Crystal; Space group; Functional; Remark; top zone-centre optical mode [cm^-1]
Sc5AlN6; P2/m, #10; r2SCAN; without LO-TO splitting; 700